Calculations on a neutral F interstitial in Sr3GeN3 in R-3 (28-atom cell) with DFT-r2SCAN yield a calculated maximum gap around the Fermi energy of 0.756 eV and a calculated HOMO-LUMO gap of 0.000 eV.
Calculations on TeZr3 in P4/mmm with DFT-PBEsol yield a B_0 of 109 GPa.
With DFT-r2SCAN, we obtain for Al8NbTi3 in Cm a DOS near E_F (about ±0.4 eV) of 0.405 states/eV per atom and an enthalpy of mixing ΔH_mix from the Cmmm end members TiAl2 and NbAl2 of -6.079 meV/atom.
With r2SCAN+rVV10, we obtain for AlBa4Ca8Pb3 in Cm (remark: doubtful: it includes the strain energy of another functional's geometry) an enthalpy of mixing ΔH_mix from the Cmcm end members BaCa2Al and BaCa2Pb of 0.247 meV/atom.
Calculations on a neutral missing La atom (site 1 of 2) in Ge2La3Pt4 in C2/m (27-atom cell) with DFT-PBEsol (remark: doubtful: the cell's symmetry or starting geometry may have kept it from a lower structure) yield a mean outward displacement of first-shell atoms from the defect site of -0.330 Å and a maximum host-atom displacement of 0.885 Å.
With DFT-HSE06, we obtain for a (11-20) slab of AgBa2LiP2 in P-6m2 (4.4 Å film) an E_vac − E_VBM of 2.8 eV.
With MACE-MPA-0 (machine-learned potential), we obtain for MgPd3Sc2 in P-3m1 a minimum optical phonon frequency ω_min at the Γ point (imaginary modes negative) of 47.68 cm⁻¹.
With DFT-r2SCAN, we obtain for a Na substitutional on Nb in NbRh in P4/mmm (1 in 16) a DOS near E_F (about ±0.4 eV) of 0.836 states/eV per atom.
Calculations on a neutral O vacancy (5-fold site) in Mg6GaO8 in Fm-3m (30-atom cell) with DFT-r2SCAN yield a mean outward displacement of first-shell atoms from the defect site of 0.178 Å and a maximum host-atom displacement of 0.197 Å.
Calculations on Ag2CdSe2SiTe2 in Fmm2 with SG4 yield a calculated HOMO-LUMO gap of 0.017 eV.
With r2SCAN+D3(BJ), we obtain for a neutral Pt-on-S antisite defect in PtSTe in C2/m (36-atom cell) a mean outward displacement of first-shell atoms from the defect site of -0.014 Å and a maximum host-atom displacement of 0.159 Å.
Calculations on Hf4Ti8Bi3Sb in Cm with DFT-PBEsol yield a ΔE_f of -0.2 eV/atom.